Simulation summary

crystal  space group  case  functional  remark  result
a bilayer of GaSe-type GaInSe2 (Se-Ga-In-Se from the bottom) on SnSe2 sliding from AbC AbbA to AbC BccB stacking  -  sites lettered from the bottom, anions in capitals, strained to a common lattice  rev-vdW-DF2  not checked against measurements; sensitive to the choice of valence shells  interlayer binding energy (in AbC AbbA stacking) 17.20 meV/Å²; sliding barrier per unit cell out of AbC AbbA stacking 24.95 meV per unit cell; interlayer sliding barrier per unit area leaving AbC AbbA stacking 1.923 meV/Å^2; sliding barrier per unit cell out of AbC BccB stacking 14.57 meV per unit cell; peak interlayer shear stress (out of AbC AbbA stacking) 405 MPa
a-HfO$_2$ on a-InGaZnO$_4$  -  added O atom (bonded to 1 O at 1.46 Å, 1 Hf at 2.10 Å and 1 Zn at 2.18 Å; 0.5 Å into the amorphous HfO2 from the interface) at interstitial O (charge 0; 0.5 Å into the amorphous HfO2 from the interface) in a stack  PBEsol ΔSCF on HSE06 geometries  atoms' shifts narrowly missed their lab check; one small model of the interface; a final state kept from drawing electrons into an empty level  O 1s core-level shift with respect to the mean binding energy in the interior of a-HfO$_2$ without the defect 2.06 eV; initial-state O 1s CLS vs. the mean line of the defect-free a-HfO$_2$ interior 2.00 eV; O 1s binding energy shift arising from final-state effects, relative to the average line inside the amorphous HfO$_2$ in the absence of the defect 0.06 eV
ordered Hf$_{0.5}$Zr$_{0.5}$O$_2$  Pc  $\mathrm{V_{O}}$–$\mathrm{Sc_{Hf}}$ pair, polar orthorhombic phase, Hf and Zr in alternate (001) planes, charge +2, spin 1/2, on the O site with 2 Hf and 1 Zr at a mean 2.11 Å, about C1 symmetry, nucleus: O with 1 Hf at 2.06 Å, 1 Sc at 2.10 Å and 1 Zr at 2.20 Å, 2.72 Å from the atom with the most spin  DD-PBE0 on HSE06 geometries  -  ¹⁷O Fermi contact term -3.89 MHz; electron–nuclear dipolar coupling constant T for ¹⁷O (A∥ = A$_{iso}$ + 2T) -4.72 MHz; ∫(ρ↑ − ρ↓) dV over the atom's Voronoi cell 0.025 electrons
wet-etch cleavage of the Si-C bond of SiF$_3$-C$_6$H$_5$ by OH⁻ in water (cluster stand-in for an as-deposited or plasma-exposed low-k film)  -  3 further explicit waters, etchant at 1 mol/L, associative path  ωB97M-V/SMD//B3LYP-D4  this method missed its lab check  Gibbs free energy barrier at 25 °C (largest rise from the reactants or any preceding minimum) 131.9 kJ/mol; log10 of the reaction rate per bond in 1/s from the Eyring equation at 25 °C with 1 M etchant -10.3; log_10 of the per-bond second-order Eyring rate constant (M⁻¹ s⁻¹) at 25 °C in the dilute limit 1.3
gaseous GeH(CF3)  -  name: hydrido(trifluoromethyl)germanium  G0W0@ωB97X-D3(BJ)//ωB97X-D3(BJ)  not checked against measurements  BE of occupied level 9 (levels counted from the highest, degeneracies grouped) 23.1 eV; BE of occupied level 10 (levels counted from the highest, degeneracies grouped) 37.7 eV; BE of occupied level 11 (levels counted from the highest, degeneracies grouped) 40.1 eV
the aqueous conversion of [PbBr(H2O)4]⁺ (roughly square pyramidal, singlet) to [PbBr(H2O)3]⁺ (seesaw, singlet)  -  balanced by liquid water  r²SCAN-D4/SMD//B3LYP-D4 with no outer waters  not checked against measurements  ΔG°(25 °C) -6.0 kJ/mol
alpha-quartz GeO2  P3121  interstitial Hf, in the lowest form on its migration path  hybrid DFT (HSE06)  a rival form or path lies close; not checked against measurements  defect relaxation volume in charge state +4 at E$_F$ = E$_{VBM}$ -19.0 Å³; relaxation volume in charge state +4 with the Fermi level at the conduction band minimum 16.9 Å³
CHCHCCHCHCHO(a) → CHCHCCHCHCO(a) + H(a) on the Rh(100) facet  -  -  optB88-vdW//rev-vdW-DF2  the same calculation in rev-vdW-DF2 missed its lab check  activation energy (E$_a$) relative to the adsorbed reactant state 0.24 eV
near-interface As vacancy at Al$_2$O$_3$ on As-terminated GaAs(001)  -  3.6 Å into the GaAs from interface 1, the upper As-terminated (001) face of GaAs against Al2O3, at a site bonded to 4 Ga  hybrid DFT (HSE06)  one site in one model; the defect moves or rebonds away from this site; this method missed its lab check  isotropic Ga-69 hyperfine coupling constant of the atom with the largest spin density, charge state 0 2026.6 MHz
AbbA BccB stacking configuration of a parallel GaS bilayer  -  under a vertical pressure of 1 GPa, sites lettered from the bottom, anions in capitals  rev-vdW-DF2  not checked against measurements  van der Waals gap (distance between facing atomic planes) 2.965 angstrom; electrostatic potential jump from the vacuum below to the vacuum above -23.1 mV; frequency of the shearing vibration between rigid layers 20.1 cm-1; rigid-layer compressional mode frequency 37.6 cm-1; atom-averaged electrostatic potential of the upper layer minus that of the lower layer -23.1 mV
a-InGaZnO (In:Ga:Zn = 2:1:3)  -  O atom (bonded to 2 In and 2 Zn; 3.94 Å from the defect) at an O vacancy holding two H (charge +2; as one H on metal and a hydroxyl; the missing O was bonded to 4 In; nearest metals In at 2.2 Å, In at 2.2 Å, In at 2.5 Å, Zn at 3.0 Å and In at 3.1 Å)  HSE06 on r²SCAN geometries  such values missed their lab check; a learned potential made the glass; includes a lasting rearrangement of the glass  ¹⁷O quadrupole coupling C_Q (eQV_zz/h) 2.11 MHz
H* on Si-terminated NbSi$_2$(10-12) with Cl preadsorbed at a coverage of 9.1 nm⁻²  -  1.53 nm² cell  r²SCAN+rVV10//rev-vdW-DF2  the same calculation in rev-vdW-DF2 missed its lab check on clean surfaces; the surface itself rearranges; the layer rearranges into a lower form than its reference; the layer has a lower arrangement that the search missed; the search may have missed a lower arrangement of the layer; may include a further rebuilding of the surface  H$_2$(g)-referenced formation energy -0.28 eV; ΔE$_{ads}$ relative to the clean surface (positive = weaker adsorption) 0.26 eV
the aqueous oxidation of the Si-Si bond of SiH(OSiH3)(SiH3)-SiH3 (a cluster model of silicon's native oxide) by H2O2 with NH3  -  3 further explicit waters, etchant at 1 mol/L, its parts already together, multistep oxidation  ωB97M-V/SMD//B3LYP-D4  this method missed its lab check  Gibbs free energy barrier at 25 °C (largest rise from the reactants or any preceding minimum) 48.5 kJ/mol; log10 of the pseudo-first-order Eyring rate constant per bond in s⁻¹ at 25 °C and 1 mol/L preassociated etchant 4.3
bond scission in Mo(NH$_3$)P(PF$_3$)$_2$* to give MoP(PF$_3$)$_2$* and NH$_3$* on a β-Mo$_2$N(001) slab terminated by Mo and N atoms  -  -  harmonic transition-state theory on r²SCAN+rVV10//rev-vdW-DF2  the same calculation in rev-vdW-DF2 missed its lab check on barriers; the program warned about an electronic state  lg(k$_{rev}$/s⁻¹) at 300 °C, site-normalised, unit coverages 5.9
amorphous indium zinc oxide with an atomic In:Zn ratio of 1:2  -  O atom (bonded to 2 In and 2 Zn; 3.24 Å from the defect) at an O vacancy holding one H (charge -1; as H on metal; the missing O was bonded to 4 Zn; nearest metals Zn at 1.7 Å, Zn at 1.7 Å, Zn at 1.9 Å, Zn at 2.3 Å and Zn at 3.2 Å)  LAK on r²SCAN geometries  such values missed their lab check; a learned potential made the glass; it may ionize in a larger cell; metals trap two of the electrons, and in HSE06 such forms are almost never as stable as charge +1  ¹⁷O quadrupole coupling C_Q (eQV_zz/h) 2.97 MHz
Ge–Ge bond-breaking reaction of N(CH$_3$)$_4$⁺/OH⁻ with Ge(GeH$_3$)$_2$(OH)-GeH$_3$, a cluster model for germanium, in water  -  3 further explicit waters, etchant at 1 mol/L, its parts already together, direct path with no adduct  ωB97M-V/SMD//B3LYP-D4  this method missed its lab check; the change with temperature is unreliable; ωB97M-V's barriers for Ge and SiGe are far above those from measured etch rates  Gibbs free energy barrier at 80 °C (largest rise from the reactants or any preceding minimum) 84.7 kJ/mol; log10 of the pseudo-first-order Eyring rate constant per bond in s⁻¹ at 80 °C and 1 mol/L preassociated etchant 0.3